compound; functional; remark; thermochemical threshold energy at 0 K [eV]
Cl⁺ fragment ion production via e⁻ + GeCl(OH) → Ge(OH) + Cl⁺ + 2e⁻ in the gas phase; r2SCAN-D4//ωB97X-D3(BJ); not checked against measurements; 17.36
dipolar dissociation (DD) of an isolated Sn(SiH3)3 molecule by electron impact to give SiH3⁻ and isomerized Sn(SiH3)2⁺; B2GP-PLYP-D3(BJ)//ωB97X-D3(BJ); not checked against measurements; 8.11
gas-phase dissociative ionization e⁻ + GeEtCl2 → GeCl2⁺ + C2H5 + 2 e⁻; r2SCAN-D4//ωB97X-D3(BJ); not checked against measurements; 11.12
the gas-phase ion-pair formation e⁻ + LuH3 → LuH2⁺ + H⁻ + e⁻; r2SCAN-D4//ωB97X-D3(BJ); not checked against measurements; 8.80
process YI(g) + e⁻ → Y(g) + I⁺(g) + 2e⁻; CCSD(T)//ωB97X-D3(BJ); "not checked against measurements; includes a large, rough spin-orbit shift; an atom's spin-orbit lowering may be too small"; 13.93
the gas-phase dissociative electron attachment e⁻ + GeMe3(NEtMe) → GeMe3 + NEtMe⁻; ωB97M-V//ωB97X-D3(BJ); not checked against measurements; 2.62
capture of a free electron by vapor-phase AlH(NH2) with dissociation to AlH⁻ + NH2; PBE0-D3(BJ)//ωB97X-D3(BJ); not checked against measurements; 2.80
gas-phase dissociative ionization e⁻ + Si(SiMe3)Cl3 → SiCl3⁺ + SiMe3 + 2 e⁻; ωB97M-V//ωB97X-D3(BJ); not checked against measurements; 11.42